Crystal & Space group & Case & Theory & Remark & Result \\
\hline
ZrTaNb4N6 & P3m1 & under biaxial strain of +0.75% in the (0001) plane & PET-MAD-S 1.6 (machine-learned potential) & - & volume 11.0 Å³ per atom \\
Hf2PtS5Se & - & sheet & HSE06 hybrid DFT & doubtful & ionization potential 6.56 eV \\
Ti2ZrMoSi4 & Pm & - & PET-OMat-S (machine-learned potential) & - & volume 15.4 Å³ per atom \\
Ba2FeTe3 & P-6 & - & DFT (PBEsol) & - & largest spin moment on one atom 3.220 μB \\
Ti3Mo3Si4 & Amm2 & - & r2SCAN meta-GGA & - & density of states within about 0.2 eV of the Fermi level 0.705 states/eV per atom \\
ZrPtS4 & C2/m & under biaxial strain of +0.75% in the (100) plane & optB88-vdW & - & energy relative to the unstrained cell 1.012 meV/atom; mean in-plane stress, positive in tension 1.024 GPa \\
Ba2FeTaO6 & P4/mmm & shear strain of +4.5% between the [001] and [110] directions & PET-OMat-S (machine-learned potential) & - & energy relative to the unstrained cell 8.551 meV/atom; shear stress 4.372 GPa \\
Nb4CN3 & Cmmm & - & LAK & doubtful: it includes the strain energy of another functional's geometry & energy of formation -0.98 eV per atom \\
Li2TiTeO6 & R3 & - & MACE-MPA-0+D3(BJ) (machine-learned potential) & - & elastic constant C44 106.8 GPa; Poisson's ratio (Hill average) 0.221; longitudinal speed of sound in a polycrystal 7.488 km/s; transverse speed of sound in a polycrystal 4.482 km/s; elastic Debye temperature 684.5 K \\
ordered Ge1.5Si1.5N4 & R-3m & - & HSE06@PBE & - & computed smallest direct gap 2.809 eV \\
Pb3ZrTi2O9 & Pmm2 & +2% biaxial strain in the (100) plane & r2SCAN meta-GGA & - & computed smallest direct gap 2.661 eV \\
ordered Sc0.5In0.25Al0.25N & Pmmm & at 5 gigapascals & DFT (PBEsol) & - & lattice constant a 3.078 Å; lattice constant b 4.426 Å; lattice constant c 6.228 Å; density 5.630 g/cm³; mean distance to the nearest neighbour 2.136 Å; shortest distance from Sc to its first shell of neighbours 2.158 Å \\